With PBEsol, we obtain for Ga at the Σ9 symmetric tilt boundary with GB plane (114) and tilt axis [1-10] in bcc Mo (Γ = 1/0.84 atoms/nm²) (remark: the same calculation in r2SCAN missed its lab check) an E_seg,min (from a bulk Mo substitutional site, negative if bound) of -0.72 eV.